DFT results

- wurtzite GaN [P63mc], Sc on Ga's site next to Si on Ga's site, charge +1, C1 symmetry, local vibrational mode: the 5th highest of 7, in a phonon gap: DFT-r2SCAN angle between the c axis and the displacement of the defect Si atom 89 degrees